r²SCAN on r²SCAN+rVV10 geometries gives one Ar atom in SiO$_2$ in non-crystalline form (at one cell's bottleneck, in a ring of 7 Si and 7 O atoms, centred 2.2 Å from the nearest atom of the undisturbed glass, closest contact Ar to O 2.57 Å) (remark: not checked against measurements; a learned potential made the glass) an energy barrier for permeation from the gas phase to the highest saddle point on the most favourable path through the glass of 1.39 eV and a migration energy E$_m$ (deepest site to the peak of the lowest-barrier path across the glass) of 1.40 eV.
r²SCAN+rVV10 gives one Kr atom in porous carbon-doped oxide (SiCOH) with a methyl-to-silicon ratio of 2:3 (Si$_{27}$C$_{18}$O$_{45}$H$_{54}$ supercell) (at one cell's bottleneck, centred 2.49 Å from the nearest atom of the undisturbed glass, closest contact Kr to H 2.95 Å) (remark: not checked against measurements; the glass is a bond-switching model) an energy barrier for permeation from the gas phase to the highest saddle point on the most favourable path through the glass of -0.12 eV, a migration energy E$_m$ (deepest site to the peak of the lowest-barrier path across the glass) of 0.10 eV and a ZPE-corrected minus uncorrected permeation barrier of 0.01 eV.